1. polar Pca2_1 Hf$_{0.5}$Zr$_{0.5}$O$_2$(001) slab between the Ti faces of two TiN(111) electrodes shorted together, 8 cation planes thick, ordered alloy, rock-salt TiN strained to fit the film, single domain, polarization counted from cubic fluorite, with Sn in place of all the outermost cations at its top interface, at the bottom electrode: r2SCAN+rVV10 (remark: this method missed its lab check; an interface reacted; includes any change in the interface's bonding) electron barrier with polarization pointing away from the electrode minus that with it pointing toward the electrode 0.38 eV, λ$_{eff}$ of the electrode/film interface 0.039 Å
2. a shorted capacitor of polar (Pca21) Hf0.5Zr0.5O2 (001) between W(110) electrodes, 8 cation planes thick, ordered alloy, bcc W strained to fit the film, abrupt single-domain model, polarization counted from cubic fluorite, with Ti in place of all the outermost cations at its top interface, at the bottom electrode: PBEsol with a finer k-mesh on r2SCAN+rVV10 geometries (remark: the same calculation in r2SCAN+rVV10 missed its lab check; includes any change in the interface's bonding) electron barrier with polarization pointing away from the electrode minus that with it pointing toward the electrode -0.44 eV